- clean C54 TiSi2(001) surface, surface Ti atom (bonded to 8 Si, and to Cl of the adsorbate; 0.1 Å above the adsorbate-free surface's top heavy atom; one of 2 alike) beside reacted SiH2Cl2 (split into SiH2 (on Si and Ti) and 2 × Cl (on Ti)), adsorbate coverage of 0.64 per nm²: PBEsol ΔSCF on r2SCAN+rVV10 geometries (remark: its lab check passed, but had no case like this; the thin slab distorts; the surface is metastable, as it has a lower form; other products may be lower) Ti 2p3/2 BE shift from the substrate signal 0.81 eV
- clean TiN(100) surface, surface Ti atom (bonded to 5 N, and to C of the adsorbate; 0.1 Å above the adsorbate-free surface's top heavy atom) beside intact adsorbed butanal, adsorbate coverage of 0.86 per nm²: RPBE ΔSCF on r2SCAN+rVV10 geometries (remark: its lab check passed, but had no case like this) Ti 2p3/2 BE shift from the substrate signal 0.17 eV